Calculations on the gas-phase dissociative ionization e⁻ + SiH2BrI → SiHBrI + H⁺ + 2 e⁻ with CCSD(T)//ωB97X-D3(BJ) (remark: not checked against measurements) yield a thermochemical reaction threshold ΔE(0 K) of 17.35 eV. With B2GP-PLYP-D3(BJ)//ωB97X-D3(BJ), we obtain for the gas-phase ion-pair formation e⁻ + CH2ClBr → CH2Br⁺ + Cl⁻ + e⁻ (remark: not checked against measurements) a thermochemical reaction threshold ΔE(0 K) of 8.35 eV. With PBE0-D3(BJ)//ωB97X-D3(BJ), we obtain for the gas-phase dissociative ionization e⁻ + MoMe(CO)3 → Mo(CO)3⁺ + CH3 + 2 e⁻ (remark: not checked against measurements) a thermochemical reaction threshold ΔE(0 K) of 9.74 eV. Calculations on the gas-phase DI channel e⁻ + MoOF4 → 2e⁻ + MoF4⁺ + O with ωB97M-V//ωB97X-D3(BJ) (remark: not checked against measurements; unsure, as CCSD(T) disagrees) yield a thermochemical reaction threshold ΔE(0 K) of 15.13 eV. With ωB97M-V//ωB97X-D3(BJ), we obtain for the gas-phase dissociative ionization e⁻ + HfH(NMe2)3 → HfH(NMe2)2 + NMe2⁺ + 2 e⁻ (remark: not checked against measurements; a ground state's spin is unsure; the ion is taken intact, though it has a lower isomer) a thermochemical reaction threshold ΔE(0 K) of 13.14 eV. With CCSD(T)//ωB97X-D3(BJ), we obtain for the gas-phase dissociative electron attachment e⁻ + GaMe(iPr) → Ga(iPr) + CH3⁻ (remark: not checked against measurements) a thermochemical reaction threshold ΔE(0 K) of 1.37 eV. Calculations on dissociative electron capture by gaseous CF3CH2 to give CF3CH + H⁻ (parent molecule: 2,2,2-trifluoroethyl radical) with ωB97M-V//ωB97X-D3(BJ) (remark: not checked against measurements) yield a thermochemical reaction threshold ΔE(0 K) of 4.04 eV. With ωB97M-V//ωB97X-D3(BJ), we obtain for O⁻ formation from gaseous FCO by electron-induced ion-pair dissociation, leaving CF⁺ (remark: not checked against measurements) a thermochemical reaction threshold ΔE(0 K) of 14.49 eV. With PBE0-D3(BJ)//ωB97X-D3(BJ), we obtain for the gas-phase dissociative ionization e⁻ + TaEtCl3 → TaCl3⁺ + C2H5 + 2 e⁻ (remark: not checked against measurements) a thermochemical reaction threshold ΔE(0 K) of 10.24 eV. With B2GP-PLYP-D3(BJ)//ωB97X-D3(BJ), we obtain for the ionizing electron–SiCl(NH3) collision in the gas phase that yields the SiCl cation, a neutral NH3 fragment and 2 free electrons (remark: not checked against measurements) a thermochemical reaction threshold ΔE(0 K) of 8.11 eV. With CCSD(T)//ωB97X-D3(BJ), we obtain for the gas-phase dissociative electron attachment e⁻ + AuS → Au⁻ + S (remark: not checked against measurements; includes a large, rough spin-orbit shift) a thermochemical reaction threshold ΔE(0 K) of 0.38 eV. With r2SCAN-D4//ωB97X-D3(BJ), we obtain for the gas-phase dissociative electron attachment e⁻ + AlHMe → AlMe + H⁻ (remark: not checked against measurements) a thermochemical reaction threshold ΔE(0 K) of 1.52 eV. With r2SCAN-D4//ωB97X-D3(BJ), we obtain for the electron-attachment-induced fragmentation of vapor-phase SiF2(OH)2 into SiF(OH)2⁻ and neutral F (remark: not checked against measurements) a thermochemical reaction threshold ΔE(0 K) of 5.45 eV. With CCSD(T)//ωB97X-D3(BJ), we obtain for I⁻ formation from gaseous PH2I by electron-induced ion-pair dissociation, leaving PH2⁺ (remark: not checked against measurements) a thermochemical reaction threshold ΔE(0 K) of 8.91 eV. With r2SCAN-D4//ωB97X-D3(BJ), we obtain for the gas-phase dissociative electron attachment e⁻ + HfCl(OMe)3 → HfCl(OMe)2⁻ + OCH3 (remark: not checked against measurements) a thermochemical reaction threshold ΔE(0 K) of 4.48 eV. Calculations on the gas-phase dissociative ionization e⁻ + Si(CH2SiMe3)Cl3 → Si(CH2SiMe3)Cl2⁺ + Cl + 2 e⁻ with ωB97M-V//ωB97X-D3(BJ) (remark: not checked against measurements) yield a thermochemical reaction threshold ΔE(0 K) of 11.44 eV. With B2GP-PLYP-D3(BJ)//ωB97X-D3(BJ), we obtain for the gas-phase ion-pair formation e⁻ + HBr → Br⁻ + H⁺ + e⁻ (remark: not checked against measurements) a thermochemical reaction threshold ΔE(0 K) of 13.90 eV. Calculations on the gas-phase dissociative ionization e⁻ + 1-C4F8 → CF2CFCF2CF2⁺ + F + 2 e⁻ (parent molecule: octafluoro-1-butene) with ωB97M-V//ωB97X-D3(BJ) yield a thermochemical reaction threshold ΔE(0 K) of 13.97 eV. With PBE0-D3(BJ)//ωB97X-D3(BJ), we obtain for the gas-phase dissociative ionization e⁻ + GaMe(vinyl) → Ga(vinyl) + CH3⁺ + 2 e⁻ (remark: not checked against measurements) a thermochemical reaction threshold ΔE(0 K) of 11.42 eV. Calculations on the gas-phase EI fragmentation pathway S2F2 + e⁻ → SSF + F⁺ + 2e⁻ (parent molecule: disulfur difluoride) with B2GP-PLYP-D3(BJ)//ωB97X-D3(BJ) (remark: not checked against measurements) yield a thermochemical reaction threshold ΔE(0 K) of 20.40 eV. With r2SCAN-D4//ωB97X-D3(BJ), we obtain for Cl⁻ formation from gaseous CrO2Cl(NH2) by electron-induced ion-pair dissociation, leaving CrO2(NH2)⁺ (remark: not checked against measurements) a thermochemical reaction threshold ΔE(0 K) of 9.28 eV. With PBE0-D3(BJ)//ωB97X-D3(BJ), we obtain for the gas-phase dissociative electron attachment e⁻ + SiF3(SH) → SiF3 + SH⁻ (remark: not checked against measurements) a thermochemical reaction threshold ΔE(0 K) of 1.84 eV. With B2GP-PLYP-D3(BJ)//ωB97X-D3(BJ), we obtain for the gas-phase dissociative ionization e⁻ + CF2Cl → CF2⁺ + Cl + 2 e⁻ (remark: not checked against measurements) a thermochemical reaction threshold ΔE(0 K) of 13.34 eV. Calculations on the ionizing electron–C2HF collision in the gas phase that yields the CF cation, a neutral CH fragment and 2 free electrons (parent molecule: fluoroacetylene) with B2GP-PLYP-D3(BJ)//ωB97X-D3(BJ) (remark: this method's mean absolute error is over its lab check's limit) yield a thermochemical reaction threshold ΔE(0 K) of 16.75 eV. With ωB97M-V//ωB97X-D3(BJ), we obtain for the gas-phase ion-pair formation e⁻ + SiH2Me2 → SiH2Me⁺ + CH3⁻ + e⁻ (remark: not checked against measurements) a thermochemical reaction threshold ΔE(0 K) of 11.05 eV. With r2SCAN-D4//ωB97X-D3(BJ), we obtain for the gas-phase DI channel e⁻ + GaF3(C2H4) → 2e⁻ + GaF2(C2H4)⁺ + F (remark: not checked against measurements) a thermochemical reaction threshold ΔE(0 K) of 12.93 eV. Calculations on the gas-phase dissociative ionization e⁻ + BH3(PMe3) → BH2(PMe3)⁺ + H + 2 e⁻ with PBE0-D3(BJ)//ωB97X-D3(BJ) (remark: not checked against measurements) yield a thermochemical reaction threshold ΔE(0 K) of 9.70 eV. Calculations on the gas-phase dissociative ionization e⁻ + SiEt(OMe)3 → SiEt(OMe)2⁺ + OCH3 + 2 e⁻ with ωB97M-V//ωB97X-D3(BJ) (remark: not checked against measurements) yield a thermochemical reaction threshold ΔE(0 K) of 11.00 eV. With ωB97M-V//ωB97X-D3(BJ), we obtain for dissociative electron capture by gaseous CoI(CO) to give Co(CO) + I⁻ (remark: not checked against measurements; spin-contaminated) a thermochemical reaction threshold ΔE(0 K) of 0.55 eV. With r2SCAN-D4//ωB97X-D3(BJ), we obtain for the gas-phase ion-pair formation e⁻ + Et2S2 → CH3CH2SS⁻ + C2H5⁺ + e⁻ (parent molecule: diethyl disulfide) (remark: not checked against measurements) a thermochemical reaction threshold ΔE(0 K) of 8.86 eV. Calculations on the gas-phase dissociative electron attachment e⁻ + Si(OH)2(OMe) → Si(OH)(OMe) + OH⁻ with CCSD(T)//ωB97X-D3(BJ) (remark: not checked against measurements) yield a thermochemical reaction threshold ΔE(0 K) of 1.59 eV. With B2GP-PLYP-D3(BJ)//ωB97X-D3(BJ), we obtain for the electron-attachment-induced fragmentation of vapor-phase SiH3O into SiH3⁻ and neutral O (parent molecule: siloxy radical) (remark: not checked against measurements) a thermochemical reaction threshold ΔE(0 K) of 3.25 eV.